Calculated properties

hexagonal LaRh$_3$Sn$_2$ (space group P6/mmm) by r2SCAN meta-GGA => hyperbolic bandwidth 0.00 eV, avg. Im ε$_{inter}$ for λ from 800 to 2500 nm 31